DFT results

α-cristobalite SiO2(101) surface with 4.9 single silanol groups per nm², band of the Si-O stretch of OH bonded to Si (mixed with the bend of OH bonded to Si; motion of the slab's own bonds; the 2nd highest in wavenumber of 3 such; one mode per cell) at the reacting site after the step O-HfBr3* + H → O-HfBr2* + HBr (earlier: HfBr4 binds at O-H and loses Br as HBr), supercell cross-section 1.6 nm² by rev-vdW-DF2 (remark: the product may have lower forms) -> mean length of the stretching bonds 1.645 Å